Computed values

compound & symmetry & case & theory & remark & result \\
\hline
YAgHfS$_{4}$(011) & Imma, orthorhombic & terminated by half a plane of Y over Ag & DFT-r2SCAN & - & outward shift δz of outer Y atoms with respect to mid-slab -0.35 Å \\
Ca$_{5}$Al$_{2}$Sb$_{6}$ & Pbam, orthorhombic & Sn-on-Sb substitution ($\mathrm{Sn_{Sb}}$), site multiplicity 4, Wyckoff letter h, frac. coords 0.02 0.4 0.5 & r2SCAN+rVV10 with HSE06 band edges & - & trap level E$_{t}$ − E$_{v}$ (0/1-) 0.28 eV; trap depth E$_{c}$ − E$_{t}$ (0/1-) 0.35 eV \\
Hg$_{2}$ZnS$_{3}$(110) & Cmc2$_{1}$, orthorhombic & terminated by HgS over HgS, from the bulk band edges & DFT-r2SCAN & - & ionization potential (IP) 5.71 eV \\
C$_{20}$H$_{14}$N$_{2}$O$_{2}$ & P$\bar{1}$, triclinic & F-on-O substitution ($\mathrm{F_{O}}$), 2i site at (0.41, 0.47, 0.73), in equilibrium with the host's decomposition products & r2SCAN+rVV10 with HSE06 band edges & further charges may be stable & ΔH$_{f}$ (E$_{F}$ = E$_{VBM}$ + E$_{g}$/2) 1.65 eV \\